Computed values

When In lattice diffusion in face-centred cubic Rh is calculated with DFT-PBEsol (remark: the same calculation in r2SCAN missed its lab check), the activation energy of diffusion, E_a, with any defect formation energy included is 3.76 eV.

We ran DFT-PBEsol on H lattice diffusion in face-centred cubic Cu (remark: the same calculation in r2SCAN missed its lab check) and found that its activation energy of diffusion, E_a, with any defect formation energy included is 0.40 eV.